formula  symmetry  functional  result
AsBa$_2$CuP  Cmc2$_1$  r2SCAN+rVV10  interband ε2 (0.5 eV) 14; interband ε2 (0.75 eV) 3.0; interband ε2 (1 eV) 4.7; interband ε2 (1.25 eV) 5.2; interband ε2 (1.5 eV) 8.4; interband ε2 (2 eV) 6.9
AuMgPtZn  I-4m2  r²SCAN  interband ε2 (3 eV) 9.9; interband ε2 (5 eV) 5.1